Computed values

Crystal; Space group; System; Method; Result
W5Mo3; P4/mmm; (110) surface, 6.7 Å film; DFT-r2SCAN; "average distance from each atom to its closest neighbor 2.672 angstrom; film thickness measured between the outermost atomic centers 4.372 angstrom; shortest interatomic distance 2.654 angstrom"
NiIr2; I4/mmm; (101) surface plane, 10.4 Å film; DFT-r2SCAN; "average distance from each atom to its closest neighbor 2.534 angstrom; film thickness measured between the outermost atomic centers 9.323 angstrom; shortest interatomic distance 2.490 angstrom"
Pt2ScLaGe2; P-3m1; (10-10) surface plane, 11.3 Å film; DFT-PBEsol; "average distance from each atom to its closest neighbor 2.651 angstrom; film thickness measured between the outermost atomic centers 10.15 angstrom; shortest interatomic distance 2.436 angstrom"
HgNO3I; Pnma; sheet, 2 layers; HSE06+D3; "average distance from each atom to its closest neighbor 1.712 angstrom; distance between the outermost atomic planes 10.12 angstrom; average layer-to-layer distance 6.368 angstrom"
LaPdGaAl2; -; (100) film, about 9 Å thick ({100} on the underlying tetragonal axes), with Tl for the outermost Al; DFT-PBEsol; "average distance from each atom to its closest neighbor 2.674 angstrom; distance between the outermost atomic planes 8.121 angstrom; substituent–host NN distance in the slab 2.763 angstrom"
ordered Cs0.5Rb0.5CdP; P-3m1; (11-20) surface plane, 6.6 Å film; DFT-HSE06; "average distance from each atom to its closest neighbor 2.793 angstrom; film thickness measured between the outermost atomic centers 5.399 angstrom; shortest interatomic distance 2.401 angstrom"
AgAu2Nb; -; (110)-oriented film, about 8 Å thick, with Li for the outermost Ag; DFT-PBEsol; "average distance from each atom to its closest neighbor 2.790 angstrom; distance between the outermost atomic planes 6.401 angstrom; substituent–host NN distance in the slab 2.890 angstrom"
Hf3SiN; Cmcm; (110) surface plane, 12.9 Å film; DFT-r2SCAN; "average distance from each atom to its closest neighbor 2.286 angstrom; film thickness measured between the outermost atomic centers 11.75 angstrom; shortest interatomic distance 2.087 angstrom"
Ir2In5; -; (001) film, about 11 Å thick, with La for the outermost In; DFT-PBEsol; "average distance from each atom to its closest neighbor 2.688 angstrom; distance between the outermost atomic planes 10.06 angstrom; substituent–host NN distance in the slab 2.702 angstrom"
Zn5Sc4Ca; P4/mmm; (110) surface plane, 9.5 Å film; DFT-r2SCAN; "average distance from each atom to its closest neighbor 2.841 angstrom; film thickness measured between the outermost atomic centers 8.128 angstrom; shortest interatomic distance 2.718 angstrom"
PdBaS2; -; (110)-oriented film, about 11 Å thick, with Sr for the outermost Ba; DFT-PBEsol; "average distance from each atom to its closest neighbor 2.509 angstrom; distance between the outermost atomic planes 9.366 angstrom; substituent–host NN distance in the slab 2.894 angstrom"
AlCu5Pt4; P-1; (001) surface plane, 11.5 Å film; DFT-r2SCAN; "average distance from each atom to its closest neighbor 2.480 angstrom; film thickness measured between the outermost atomic centers 10.12 angstrom; shortest interatomic distance 2.394 angstrom"
ZnNiCoZr; F-43m; (110) surface plane, 6.3 Å film; DFT-r2SCAN; "average distance from each atom to its closest neighbor 2.508 angstrom; film thickness measured between the outermost atomic centers 4.339 angstrom; shortest interatomic distance 2.426 angstrom"
Cu5NiPt4; -; (100)-oriented film, about 13 Å thick (on the ordered crystal's own axes), with Ag for the outermost Cu; DFT-PBEsol; "average distance from each atom to its closest neighbor 2.558 angstrom; distance between the outermost atomic planes 12.21 angstrom; substituent–host NN distance in the slab 2.615 angstrom"
ordered W0.4Mo0.6SSe; Cm; two-dimensional crystal, 2 layers; r²SCAN+D3(BJ); "average distance from each atom to its closest neighbor 2.440 angstrom; distance between the outermost atomic planes 9.951 angstrom; average layer-to-layer distance 6.400 angstrom"
RuLiO3; R-3c; (11-20) surface plane, 7.6 Å film; DFT-r2SCAN; "average distance from each atom to its closest neighbor 1.838 angstrom; film thickness measured between the outermost atomic centers 7.493 angstrom; shortest interatomic distance 1.713 angstrom"
ZnSr2Ba2; I4/mmm; (001) surface plane, 13.4 Å film; DFT-r2SCAN; "average distance from each atom to its closest neighbor 3.791 angstrom; film thickness measured between the outermost atomic centers 10.55 angstrom; shortest interatomic distance 3.521 angstrom"
MoV2CrN4; P3m1; (11-20) surface plane, 5.5 Å film; DFT-PBEsol; "average distance from each atom to its closest neighbor 1.937 angstrom; film thickness measured between the outermost atomic centers 4.032 angstrom; shortest interatomic distance 1.887 angstrom"
Tl2Se5; C2/m; (010) surface plane, 12.3 Å film; DFT-HSE06; "average distance from each atom to its closest neighbor 2.585 angstrom; film thickness measured between the outermost atomic centers 12.67 angstrom; shortest interatomic distance 2.317 angstrom"
Pt4Ti; -; (001)-oriented film, about 14 Å thick (on the ordered crystal's own axes), with Au for the outermost Pt; DFT-PBEsol; "average distance from each atom to its closest neighbor 2.673 angstrom; distance between the outermost atomic planes 12.67 angstrom; substituent–host NN distance in the slab 2.781 angstrom"
MoUC2; Pnma; (010) surface plane, 7.9 Å film; DFT-r2SCAN; "average distance from each atom to its closest neighbor 2.120 angstrom; film thickness measured between the outermost atomic centers 6.260 angstrom; shortest interatomic distance 1.987 angstrom"
AuIn; -; (001) film, about 13 Å thick, with Ag for the outermost In; DFT-PBEsol; "average distance from each atom to its closest neighbor 2.762 angstrom; distance between the outermost atomic planes 10.41 angstrom; substituent–host NN distance in the slab 2.786 angstrom"
Zn2AuLaGe; I4mm; (100) surface plane, 6.3 Å film; DFT-r2SCAN; "average distance from each atom to its closest neighbor 2.678 angstrom; film thickness measured between the outermost atomic centers 4.517 angstrom; shortest interatomic distance 2.470 angstrom"
AlGaAu2Ca; -; (100)-oriented film, about 8 Å thick, with Zn for the outermost Al; DFT-PBEsol; "average distance from each atom to its closest neighbor 2.659 angstrom; distance between the outermost atomic planes 6.375 angstrom; substituent–host NN distance in the slab 2.579 angstrom"